Calculated properties

At the HSE06 on r2SCAN geometries level, an O atom (bonded to 1 In and 3 Zn; 3.45 Å from the defect) at an O vacancy (charge 0; the missing O was bonded to 3 In and 1 Zn; nearest metals In at 2.1 Å, In at 2.1 Å, Zn at 2.6 Å, In at 2.9 Å and Zn at 3.7 Å) in a-In–Ga–Zn–O with cation ratio In:Ga:Zn = 10:1:1 (remark: such values missed their lab check; a learned potential made the glass) shows a ¹⁷O C_Q of -2.38 MHz.
According to r2SCAN, an O atom (bonded to 1 In and 2 Zn; 2.89 Å from the defect) at an O vacancy (charge +2; the missing O was bonded to 4 In; nearest metals In at 2.6 Å, In at 2.7 Å, In at 2.7 Å, In at 2.8 Å and Zn at 3.4 Å) in amorphous indium zinc oxide with an atomic In:Zn ratio of 1:1 (remark: such values missed their lab check; a learned potential made the glass; includes a lasting rearrangement of the glass) has a ¹⁷O C_Q of 4.75 MHz and an EFG asymmetry parameter η of 0.27.
At the HSE06 on r2SCAN geometries level, an O atom (bonded to 1 Ga and 3 Zn; 2.99 Å from the defect) at an O vacancy (charge 0; the missing O was bonded to 4 Zn; nearest metals Zn at 1.6 Å, Zn at 1.8 Å, Zn at 1.9 Å, Zn at 2.6 Å and Ga at 3.5 Å) in amorphous In-Ga-Zn oxide (In:Ga:Zn = 1:3:6) (remark: such values missed their lab check; a learned potential made the glass) shows a ¹⁷O C_Q of 4.15 MHz.
At the HSE06 on r2SCAN geometries level, an O atom (bonded to 2 In and 1 Ga; 3.11 Å from the defect) at an O vacancy (charge 0; the missing O was bonded to 1 In, 1 Ga and 1 Zn; nearest metals Zn at 1.6 Å, Ga at 1.6 Å, In at 2.2 Å, Ga at 3.2 Å and Ga at 3.7 Å) in amorphous In-Ga-Zn oxide (In:Ga:Zn = 3:2:1) (remark: such values missed their lab check; a learned potential made the glass) shows a ¹⁷O C_Q of 4.62 MHz.
According to r2SCAN, an O atom (bonded to 1 In and 2 Ga; to 2 In and 1 Ga without the defect; 1.63 Å from the defect) at an O vacancy with one H 3.4 Å away (charge +1; as H on metal; the missing O was bonded to 1 In and 3 Ga; the metals nearest to the vacant site are Ga at 1.8 Å, Ga at 2.0 Å, Ga at 2.2 Å, In at 2.7 Å and Ga at 3.3 Å) in amorphous In-Ga oxide (In:Ga = 1:2) (remark: such values missed their lab check; a learned potential made the glass) has a ¹⁷O C_Q of 3.51 MHz and an EFG asymmetry parameter η of 0.50.
According to HSE06 on r2SCAN geometries, an O atom (bonded to 3 In and 1 Zn; 3.79 Å from the defect) at an O vacancy (charge 0; the missing O was bonded to 3 In and 1 Zn; nearest metals In at 1.8 Å, In at 2.1 Å, Zn at 2.4 Å, In at 2.4 Å and Ga at 2.9 Å) in a-In–Ga–Zn–O with cation ratio In:Ga:Zn = 3:1:1 (remark: such values missed their lab check; a learned potential made the glass) has a ¹⁷O C_Q of 1.56 MHz.
At the r2SCAN level, an O atom (bonded to 1 Ga and 3 Zn; 2.51 Å from the defect) at an O vacancy with one H 2.2 Å away (charge -1; as H on metal; the missing O was bonded to 2 Ga and 2 Zn; the metals nearest to the vacant site are Ga at 1.4 Å, Ga at 1.6 Å, Zn at 2.1 Å, Zn at 2.6 Å and Zn at 2.7 Å) in amorphous gallium zinc oxide with an atomic Ga:Zn ratio of 1:1 (remark: such values missed their lab check; a learned potential made the glass; metals trap two of the electrons) shows a ¹⁷O C_Q of 2.89 MHz and an EFG asymmetry parameter η of 0.36.
At the LAK on r2SCAN geometries level, an O atom (bonded to 2 In and 2 Zn; 2.95 Å from the defect) at an O vacancy (charge +2; the missing O was bonded to 4 In and 1 Zn; nearest metals Zn at 2.3 Å, In at 2.4 Å, In at 2.4 Å, In at 2.5 Å and In at 2.8 Å) in amorphous indium zinc oxide with an atomic In:Zn ratio of 2:1 (remark: such values missed their lab check; a learned potential made the glass; includes a lasting rearrangement of the glass; the sign means little, as η is near 1) shows a ¹⁷O C_Q of 1.99 MHz.
According to r2SCAN with semicore states, an O atom (bonded to 2 In and 1 Ga at 1.81 to 2.12 Å) in a-In–Ga–Zn–O with cation ratio In:Ga:Zn = 2:3:1 (pristine, quenched model 4) (remark: such values missed their lab check; a learned potential made the glass) has a ¹⁷O C_Q of 4.52 MHz.
According to HSE06 on r2SCAN geometries, an O atom (bonded to 1 In and 3 Zn; to 2 In and 3 Zn without the defect; 3.95 Å from the defect) at interstitial H (charge +1; as a hydroxyl; nearest metals Zn at 2.4 Å, Zn at 2.5 Å, Zn at 2.5 Å, Zn at 2.6 Å and Zn at 2.6 Å) in amorphous indium zinc oxide with an atomic In:Zn ratio of 1:5 (remark: such values missed their lab check; a learned potential made the glass; includes a lasting rearrangement of the glass) has a ¹⁷O C_Q of 2.49 MHz.
According to LAK on r2SCAN geometries, an O atom (bonded to 1 In and 2 Ga; 3.86 Å from the defect) at an O vacancy with one H 3.2 Å away (charge -1; as H on metal; the missing O was bonded to 1 In and 2 Ga; the metals nearest to the vacant site are In at 1.7 Å, Ga at 1.7 Å, Ga at 2.2 Å, Ga at 2.6 Å and Ga at 3.5 Å) in amorphous indium gallium oxide with an atomic In:Ga ratio of 1:1 (remark: such values missed their lab check; a learned potential made the glass; metals trap two of the electrons, and in HSE06 such forms are almost never as stable as charge +1; includes a lasting rearrangement of the glass) has a ¹⁷O C_Q of 2.94 MHz.
According to HSE06 on r2SCAN geometries, an O atom (bonded to 2 In and 2 Ga; 3.27 Å from the defect) at interstitial H (charge +1; as a hydroxyl; nearest metals Ga at 2.3 Å, Ga at 2.5 Å, In at 2.5 Å, Ga at 2.6 Å and Ga at 3.0 Å) in amorphous indium gallium oxide with an atomic In:Ga ratio of 1:5 (remark: such values missed their lab check; a learned potential made the glass) has a ¹⁷O C_Q of 4.06 MHz.
According to HSE06 on r2SCAN geometries, an O atom (bonded to 4 Zn; 3.44 Å from the defect) at an O vacancy (charge +2; the missing O was bonded to 1 In and 3 Zn; nearest metals Zn at 2.1 Å, Zn at 2.1 Å, In at 2.5 Å, Zn at 2.8 Å and In at 3.3 Å) in amorphous In-Zn oxide (In:Zn = 1:3) (remark: such values missed their lab check; a learned potential made the glass) has a ¹⁷O C_Q of -1.75 MHz.
At the LAK on r2SCAN geometries level, an O atom (bonded to 1 In and 3 Ga; to 3 Ga without the defect; 3.33 Å from the defect) at an O vacancy (charge 0; the missing O was bonded to 1 In, 1 Ga and 2 Zn; nearest metals Zn at 1.7 Å, In at 1.7 Å, Zn at 1.8 Å, Ga at 2.4 Å and Ga at 3.6 Å) in a-In–Ga–Zn–O with cation ratio In:Ga:Zn = 1:4:1 (remark: such values missed their lab check; a learned potential made the glass) shows a ¹⁷O C_Q of 3.01 MHz.
At the HSE06 on r2SCAN geometries level, an O atom (bonded to 1 Ga and 3 Zn; 3.64 Å from the defect) at interstitial H (charge +1; as a hydroxyl; nearest metals Zn at 2.5 Å, Zn at 2.5 Å, Zn at 2.6 Å, Zn at 2.8 Å and Zn at 2.9 Å) in amorphous gallium zinc oxide with an atomic Ga:Zn ratio of 1:5 (remark: such values missed their lab check; a learned potential made the glass; includes a lasting rearrangement of the glass; the sign means little, as η is near 1) shows a ¹⁷O C_Q of 3.48 MHz.
At the HSE06 on r2SCAN geometries level, an O atom (bonded to 4 In; 3.57 Å from the defect) at an O vacancy (charge 0; the missing O was bonded to 3 In; nearest metals In at 1.5 Å, In at 2.3 Å, In at 2.8 Å, In at 3.8 Å and In at 3.9 Å) in a-In–Ga–Zn–O with cation ratio In:Ga:Zn = 4:1:1 (remark: such values missed their lab check; a learned potential made the glass; includes a lasting rearrangement of the glass) shows a ¹⁷O C_Q of -1.51 MHz.